[PBE] orthorhombic Cr₃Cs₂Se₄ in Fmm2: magnetic moment = 0.00 Bohr magnetons per atom